Simulation summary

formula & symmetry & case & theory & result & observed \\
\hline
Ga2AlAs3 & Cm & Cm ordered phase, 44% dissimilar pairs & DFT-PBEsol & density 4.705 g/cm³; mean distance to the nearest neighbour 2.461 Å; lattice constant a 20.89 Å; lattice constant b 4.024 Å; lattice constant c 6.964 Å; β of the conventional cell 109.4 ° & - \\
simple cubic elemental tin & - & - & DFT-PBEsol & density 7.034 g/cm³; mean distance to the nearest neighbour 3.038 Å; lattice constant a 3.038 Å; mean distance from the Sn site to its 6 nearest neighbours 3.038 Å & Sn (white, tetragonal, I41/amd): density = 7.31 g/cm³ (298 K) \\
Ru2CoPdSi8 & R3m & - & DFT-PBEsol & density 5.695 g/cm³; mean distance to the nearest neighbour 2.373 Å; lattice constant a 3.786 Å; lattice constant c 41.72 Å; mean distance from the Pd site to its 8 nearest neighbours 2.498 Å & - \\
Ge2Sc2Te5 & P3m1 & - & rev-vdW-DF2 & density 5.623 g/cm³; mean distance to the nearest neighbour 2.860 Å; lattice constant a 4.093 Å; lattice constant c 35.55 Å & - \\